tetragonal Ta4W5 in I4/mmm, vanadium on the W site (next to 8 W), 1 of 15 replaced by PET-OMAD-S (machine-learned potential) -> substitution energy 0.1 eV
β-Ge3N4 in P6_3/m, Zn on the Ge site, 1 of 18 replaced by vdW-DF-cx (remark: doubtful: it includes the strain energy of another functional's geometry) -> substitution energy 2.9 eV
cubic Co2FeAl in Fm-3m, Si on the Al site, 1 of 8 replaced by SevenNet-l3i5 (machine-learned potential) -> substitution energy 0.0 eV
rhombohedral TiMo4 in R-3m, Sc on the Ti site, 1 of 7 replaced by DFT (PBEsol) -> substitution energy 0.9 eV
hexagonal BaPd5 in P6/mmm, Au on the Pd site (8-fold site), 1 of 30 replaced by hybrid DFT (HSE06) (remark: doubtful: it includes the strain energy of another functional's geometry) -> substitution energy -0.4 eV
Ta3Ru in Pm-3n, Pd substituting for Ru, 1 in 8 by DFT (PBEsol) -> substitution energy 0.2 eV
tetragonal V4CrMn3 in P4/mmm, W on the Cr site, 1 of 4 replaced by BEEF-vdW (remark: doubtful: it includes the strain energy of another functional's geometry) -> substitution energy 0.5 eV
monoclinic Pd5Al2 in C2/c, Ag on the Pd site (12-fold site), 1 of 20 replaced by hybrid DFT (HSE06) -> substitution energy 0.9 eV
Ti3MoSi4 in Pmmm, Re substituting for Mo, 1 in 4 by DFT (r2SCAN) -> substitution energy 0.5 eV
tetragonal Sr4PbS5 in I4/mmm, O on the S site (next to 6 Sr), 1 of 25 replaced by SevenNet-l3i5 (machine-learned potential) -> substitution energy -0.3 eV
tetragonal Ni4Cu3Zn in I4/mmm, Al on the Zn site, 1 of 4 replaced by r2SCAN+SOC -> substitution energy -1.3 eV
orthorhombic TiCuAl in Amm2, Ag on the Cu site (site 2 of 3), 1 of 12 replaced by DFT (r2SCAN) -> substitution energy 0.8 eV
orthorhombic MgCu2SiS4 in Pmn2_1, Cd on the Cu site, 1 of 8 replaced by PET-OMAD-S (machine-learned potential) -> substitution energy 0.3 eV
monoclinic Hf3Rh2CuGaAl2 in Cm, Ge on the Al site, 1 of 6 replaced by DFT (r2SCAN) -> substitution energy 0.3 eV
4H-ZnS, Co on the Zn site (site 2 of 2), 1 of 16 replaced by DFT (PBEsol) -> substitution energy 1.7 eV
Ag2ZnI4 in Pmn21, Bi substituting for Zn, 1 in 4 by hybrid DFT (HSE06) (remark: doubtful: it includes the strain energy of another functional's geometry) -> substitution energy 2.1 eV